Computed values

r²SCAN molecular dynamics run on initially bare Si(100), with buckled dimers (p(2×2)), after adding 13.5 F per nm², one impact of a neutral 25 eV Ar atom, incident along the normal, aimed at a point 0.1 Å from the middle of the widest gap between the top atoms, on a line that passes 1.44 Å from F 0.5 Å below the top and 0.89 Å from Si 3.5 Å below the top, slab at 0 K, at the moment of the greatest force on the projectile (remark: one trajectory, not a mean) finished: force on the projectile = 18.6 eV/Å, distance from the projectile to the nearest Si atom = 1.70 Å, depth of the projectile (below the host's highest atom, negative above it) = 2.03 Å, kinetic energy of the projectile = 4.86 eV